We ran r2SCAN meta-GGA on heavily doped AlP (F-43m) with 3.12% substitution of P by C ([C] = 7.6×10²⁰ cm⁻³) (periodic array of neutral dopants, at the undoped r2SCAN lattice) (remark: not checked against measurements) and found that its (E_VBM − EF)_SOC − (E_VBM − EF)_noSOC for the rigid-band pristine host with the same number of holes is 0.019 eV.